{"compound": "non-crystalline In–Ga–Zn oxide with [In]:[Ga]:[Zn] = 2:1:2", "system": "O atom (neighbours Ga at 2.04 Å (which has 5 O), In at 2.21 Å (6 O), In at 2.27 Å (6 O), In at 2.29 Å (6 O)), melt-quench model no. 7, without defects", "method": "r2SCAN ΔSCF", "remark": "not checked against measurements; a learned potential made the glass", "O 1s XPS binding energy shift vs. the mean over O atoms in the defect-free film [eV]": -0.56}
{"compound": "carbon (C)", "space_group": "Fd-3m", "system": "substitutional cobalt impurity (Co_C), charge -2, spin 3/2, about Td symmetry, nucleus: C with 4 C at 1.49 to 1.56 Å, 2.56 Å from the atom with the most spin, mean of 12 alike", "method": "HSE06", "principal ¹³C hyperfine coupling constant of smallest magnitude [MHz]": -0.24, "A(¹³C) principal value (second largest in magnitude) [MHz]": -0.72, "largest-magnitude principal value of the ¹³C hyperfine tensor [MHz]": 2.08, "core spin-polarisation contribution to the ¹³C Fermi contact term [MHz]": 0.19}
{"compound": "HCOOH on Ru(0001) + 3.1 Me-amd/nm² precoverage", "system": "1.59 nm² cell, Me-amd: N,N'-dimethylacetamidinate", "method": "RPBE//rev-vdW-DF2", "remark": "the same calculation in rev-vdW-DF2 missed its lab check on clean surfaces; the clean surface's cell may differ in width; it binds differently on the clean surface", "shift in adsorption energy vs. the clean surface (positive if weaker) [eV]": 0.71}
{"compound": "gas-phase dissociative ionization e⁻ + Sb(SMe)3 → Sb(SMe)2 + SMe⁺ (rearranged) + 2 e⁻", "method": "B2GP-PLYP-D3(BJ)//ωB97X-D3(BJ)", "remark": "not checked against measurements", "reaction threshold energy from thermochemistry at 0 K [eV]": 10.36}
{"compound": "chd* → cyclo[CH₂CHCHCHCHCH]* + H* over iridium (111) precovered with 6.8 chlorine atoms per nm²", "system": "1.03 nm² cell, chd: 1,3-cyclohexadiene", "method": "optB88-vdW//rev-vdW-DF2", "remark": "the same calculation in rev-vdW-DF2 missed its lab check on clean surfaces' barriers; the barrier may be too high, as the path starts above the reactants' lowest state; the layer rearranges into a higher form than its reference, and a lower one may exist; any barrier to entering the layer is left out", "apparent activation energy relative to the gas-phase reactant [eV]": -0.54}
{"compound": "hafnon (hafnium silicate)", "system": "lead replacing hafnium (Pb_Hf), atoms exchanged with reservoirs of the pure elements", "method": "r2SCAN with HSE06 band edges", "remark": "not checked against measurements", "ΔHf (EF = E_VBM + Eg/2) [eV]": 9.48, "equilibrium charge state for a mid-gap Fermi level [e]": -1}
{"compound": "gaseous TaCl(OEt)", "system": "name: chloro(ethoxo)tantalum", "method": "G0W0@ωB97X-D3(BJ)//ωB97X-D3(BJ)", "remark": "not checked against measurements; a ground state's spin is unsure; spin-contaminated", "ionization energy of occupied level 7, counted from the highest, degenerate levels grouped [eV]": 12.6, "ionization energy of occupied level 8, counted from the highest, degenerate levels grouped [eV]": 14.0, "ionization energy of occupied level 9, counted from the highest, degenerate levels grouped [eV]": 14.3, "ionization energy of occupied level 10, counted from the highest, degenerate levels grouped [eV]": 15.3, "ionization energy of occupied level 11, counted from the highest, degenerate levels grouped [eV]": 16.9, "ionization energy of occupied level 12, counted from the highest, degenerate levels grouped [eV]": 16.9}
{"compound": "Si-doped BP (F-43m, 6.7×10²⁰ cm⁻³, 1.56% of P sites substituted)", "system": "neutral dopants arranged periodically, fixed undoped r2SCAN cell, without spin-orbit interaction", "method": "TASK on r2SCAN geometries", "remark": "not checked against measurements", "impurity scattering potential for holes (rms matrix element times cell volume) at q = 0.60 Å⁻¹ and 0.33 eV from the valence band edge [eV Å³]": 29}
{"compound": "adsorbate-free Si₀.₅Ge₀.₅(001)-(2×1) with its in-plane lattice constrained to that of Si (−2.0%)", "system": "reaction SiH3CH3(g) → SiH2CH3* + H* (dissociative adsorption; SiH2CH3 goes to the Ge atom and H to the Si atom) at the two atoms of one dimer (bare Si and bare Ge), 2.36 nm² surface cell", "method": "HSE06-D3(BJ)//r2SCAN+rVV10", "remark": "not checked against measurements; one random arrangement of the alloy", "E_ads of the unreacted molecule (negative = bound) [eV]": -0.79, "E(product) − E(separated reactants) [eV]": -2.02}
{"compound": "zinc-blende AlAs", "space_group": "F-43m", "system": "O on As's site, charge +1, C3v symmetry", "method": "RPBE at r2SCAN's lattice", "remark": "the structure may be metastable in r2SCAN", "average distance between the defect O and its 3 neighbouring Al atoms in a supercell of 64 lattice sites sampled at a single k-point [Å]": 1.944}
{"compound": "non-crystalline In–Ga–Zn oxide with [In]:[Ga]:[Zn] = 2:1:3", "system": "O atom (bonded to 3 In and 1 Zn; to 2 In and 2 Zn without the defect; 3.85 Å from the defect) at interstitial H (charge -1; as H on metal; nearest metals Zn at 1.7 Å, Zn at 1.8 Å, Zn at 1.9 Å, Ga at 3.5 Å and In at 3.5 Å)", "method": "r²SCAN", "remark": "such values missed their lab check; a learned potential made the glass; usually not the lowest form at this charge; includes a lasting rearrangement of the glass", "¹⁷O quadrupole coupling constant (C_Q) [MHz]": -2.51, "quadrupole asymmetry parameter η": 0.46}
{"compound": "Mg solute atom at a CSL interface of Mo(110) and Ti(0001)", "system": "one impurity atom per 1.05 nm², near-coincidence match of 15:14 surface cells, in-plane rotation 0.4°, misfit accommodated by straining the titanium 1.4% and -0.6%", "method": "PBEsol", "remark": "the same calculation in r2SCAN missed its lab check; an idealized interface, with no sites tried inside the Ti; the partner has distorted; a lower, rearranged form isn't counted", "Δ(2γ_int) per solute atom in the Rice-Wang model, solute on the Mo fracture surface (negative = embrittling) [eV]": -1.35}
{"compound": "α-alumina", "space_group": "R-3c", "system": "arsenic replacing aluminum (As_Al), μ_tot(q = -1) = 1 μB, μ_tot(q = -2) = 0 μB", "method": "HISS", "remark": "such values missed their lab check", "photon energy of vertical emission on electron capture at charge -1, if radiative [eV]": 0.86, "optical ionization energy (vertical) for electron detrapping from charge -2 [eV]": 4.24, "vertical emission energy for radiative hole capture at charge state -2 [eV]": 5.20, "vertical absorption energy for exciting a valence band electron to the defect at charge -1 [eV]": 8.58}
{"compound": "hafnium oxide (HfO₂)", "system": "struck O lattice atom, m-phase (baddeleyite, a < b < c, β = 99°), PKA coordinated by 3 Hf, 192 atoms, T = 0 K, recoil along [0.28 -0.91 -1] at 45° to a bonded-neighbour direction, passing 0.3 Å from the O atom 2.5 Å downrange, one trajectory, E_PKA = 39.1 eV", "method": "r2SCAN molecular dynamics", "remark": "the pseudopotentials are a few % off in the closest collision", "recoil atom displacement after 27.53 fs [Å]": 2.39, "recoil atom displacement after 41.39 fs [Å]": 2.62, "recoil atom displacement after 61.7 fs [Å]": 2.57, "recoil atom displacement after 92.96 fs [Å]": 1.63, "recoil atom displacement after 140.1 fs [Å]": 0.31, "recoil atom displacement after 209.31 fs [Å]": 0.14}
{"compound": "a-SiO₂ (4.1 OH/nm²)", "system": "reaction O-H* + O-SnMe3* → (O)2SnMe2* + CH4 (later ligand exchange; following O-H* + SnMe4 → O-SnMe3* + CH4; the grafted Sn is bonded to one O of the surface), 1.45 nm² supercell", "method": "rev-vdW-DF2//r2SCAN+rVV10", "remark": "r2SCAN+rVV10 missed its lab check on barriers; may be largely strain; one patch of a glass that a learned potential made", "activation energy Ea [eV]": 1.39, "E(TS) − E(adsorbed products) [eV]": 1.80}
{"compound": "adsorbed atomic N on GaAs(110) with all top Ga sites OH-terminated and all top As sites H-terminated (one per site)", "system": "coverage 0.74 per nm², reacted: NH (with H from the surface, on As and Ga)", "method": "rev-vdW-DF2//r2SCAN+rVV10", "remark": "not checked against measurements; the surface is metastable, as it has a lower form; other products may be lower", "reactive adsorption energy E_ads vs. gas-phase adsorbate (more negative = stronger binding) [eV]": -4.18}